DFT results

[r2SCAN+rVV10] tetragonal P4mm PbZr0.5Ti0.5O3(001) ferroelectric capacitor with Pt(001) electrodes under short-circuit boundary conditions, 16 cation planes thick, ending in (Zr,Ti)O2 below and PbO above, ordered alloy, fcc Pt strained to fit the film, abrupt single-domain model, polarized away from the top interface, at the interface that the polarization points away from (remark: not checked against measurements): density of atomic contacts across the interface between film-side O and electrode-side Pt = 6.3 per nm², minimum d(O–Pt) across the interface (film O, electrode Pt) = 1.98 angstrom, average O–Pt contact length (O in the film, Pt in the electrode) = 2.00 angstrom, density of atomic contacts across the interface between film-side Pb and electrode-side Pt = 6.3 per nm², minimum d(Pb–Pt) across the interface (film Pb, electrode Pt) = 2.73 angstrom, average Pb–Pt contact length (Pb in the film, Pt in the electrode) = 2.73 angstrom
[r2SCAN+rVV10] short-circuited TiN(111)/Pca2_1-Hf0.5Zr0.5O2(001)/TiN(111) heterostructure with each electrode terminated by its Ti plane, 8 cation planes thick, ordered alloy, rock-salt TiN strained to fit the film, abrupt single-domain model, polarization counted from cubic fluorite, with Pt in place of the metal of the electrode's first plane at its top interface, polarized toward the top interface, at the interface that the polarization points toward (remark: not checked against measurements; an electrode reconstructed): density of atomic contacts across the interface between film-side O and electrode-side Pt = 7.6 per nm², minimum d(O–Pt) across the interface (film O, electrode Pt) = 2.08 angstrom, average O–Pt contact length (O in the film, Pt in the electrode) = 2.09 angstrom, density of atomic contacts across the interface between film-side Zr and electrode-side Pt = 13.9 per nm², minimum d(Zr–Pt) across the interface (film Zr, electrode Pt) = 2.70 angstrom, average Zr–Pt contact length (Zr in the film, Pt in the electrode) = 3.00 angstrom
[r2SCAN+rVV10] ferroelectric orthorhombic (Pca2_1) Hf0.5Zr0.5O2(111) sandwiched between short-circuited Pt(111) electrodes, 6 cation planes thick, ordered alloy, fcc Pt strained to fit the film, abrupt single-domain model, polarization counted from cubic fluorite, with 1/2 O added for each outermost cation at its top interface, polarized toward the top interface, at the interface that the polarization points away from (remark: not checked against measurements; an electrode reconstructed; the film became distorted at an interface): density of atomic contacts across the interface between film-side O and electrode-side Pt = 6.6 per nm², minimum d(O–Pt) across the interface (film O, electrode Pt) = 2.00 angstrom, average O–Pt contact length (O in the film, Pt in the electrode) = 2.08 angstrom, density of atomic contacts across the interface between film-side Hf and electrode-side Pt = 13.3 per nm², minimum d(Hf–Pt) across the interface (film Hf, electrode Pt) = 3.09 angstrom, average Hf–Pt contact length (Hf in the film, Pt in the electrode) = 3.46 angstrom